Simulation summary

1. CsCeTe2 (R-3m): r2SCAN+rVV10 shortest Ce–Te bond length 3.22 Å, shortest Cs–Te bond length 3.81 Å
2. Cu₂GaF₆ (Pnnm): r2SCAN shortest Ga–F bond length 1.89 Å, shortest Cu–F bond length 1.98 Å
3. LaFe9Al4 (I4/mcm): r2SCAN d_NN(Fe–Fe) 2.42 Å, shortest Fe–Al bond length 2.52 Å, shortest La–Al bond length 3.39 Å
4. Fe4B3 (Pnma): r2SCAN d_NN(B–B) 1.75 Å, shortest Fe–B bond length 2.05 Å
5. HTeO₃ (Pna2₁): r2SCAN+rVV10 shortest H–O bond length 0.99 Å, shortest Te–O bond length 1.87 Å
6. La₄NiPd₃ (Pmm2): r2SCAN shortest Ni–Pd bond length 2.94 Å, shortest La–Ni bond length 2.96 Å, d_NN(Pd–Pd) 3.00 Å, shortest La–Pd bond length 3.04 Å
7. SrAg₂GaGe (Imm2): r2SCAN shortest Ag–Ge bond length 2.60 Å, shortest Ga–Ge bond length 2.63 Å, shortest Sr–Ag bond length 3.36 Å
8. Mg₁₆HfAl₁₂ (R3m): r2SCAN d_NN(Al–Al) 2.64 Å, shortest Mg–Al bond length 2.81 Å, d_NN(Mg–Mg) 3.01 Å, shortest Mg–Hf bond length 3.02 Å
9. Mn(HF2)F3 (C2/c): r2SCAN+U+rVV10 shortest H–F bond length 1.14 Å, shortest Mn–F bond length 1.75 Å
10. CaZn₃Si (Imma): r2SCAN d_NN(Zn–Zn) 2.42 Å, shortest Zn–Si bond length 2.44 Å, shortest Ca–Si bond length 3.08 Å
11. Te₂O₃F₃ (R3̄): r2SCAN+rVV10 shortest Te–F bond length 1.86 Å, shortest Te–O bond length 1.89 Å
12. Y₄PtIn (F4̄3m): r2SCAN shortest Y–Pt bond length 2.86 Å, d_NN(In–In) 3.25 Å, shortest Y–In bond length 3.26 Å
13. CaNpTiO6 (P-31c): r2SCAN+U shortest Ti–O bond length 1.97 Å, shortest Np–O bond length 2.06 Å, shortest Ca–O bond length 2.40 Å
14. K₄NaCe₃Se₈ (R3̄m): r2SCAN+rVV10 shortest Ce–Se bond length 2.88 Å, shortest Na–Se bond length 3.02 Å, shortest K–Se bond length 3.23 Å
15. LiCuF₅ (C2/c): r2SCAN shortest Cu–F bond length 1.76 Å, shortest Li–F bond length 1.89 Å
16. L12 Mn₃Sb (Pm3̄m): r2SCAN d_NN(Mn–Mn) 2.84 Å, shortest Mn–Sb bond length 2.84 Å
17. Co5Ni2 (C2/m): r2SCAN d_NN(Ni–Ni) 2.43 Å, d_NN(Co–Co) 2.45 Å
18. ZrNi₁₅Sn₄ (P4/mmm): r2SCAN shortest Ni–Sn bond length 2.60 Å, shortest Zr–Ni bond length 2.62 Å
19. TiPd₆Al₅ (Immm): r2SCAN shortest Pd–Al bond length 2.65 Å, shortest Ti–Pd bond length 2.66 Å
20. Sr₆Au₅Sn (Immm): r2SCAN shortest Sr–Au bond length 3.29 Å, shortest Sr–Sn bond length 3.37 Å
21. LiCmO₂ (P2₁/c): r2SCAN shortest Li–O bond length 1.89 Å, d_NN(Cm–O) 2.34 Å
22. K₃ICl₂ (P3̄m1): r2SCAN+rVV10 shortest K–Cl bond length 3.15 Å, shortest K–I bond length 3.44 Å
23. TlAgCd₂Cl₈ (P2/m): r2SCAN+rVV10 shortest Cd–Cl bond length 2.57 Å, shortest Tl–Cl bond length 2.57 Å, shortest Ag–Cl bond length 2.68 Å
24. Rh3Zn7 (C2/m): r2SCAN shortest Rh–Zn bond length 2.52 Å, d_NN(Zn–Zn) 2.58 Å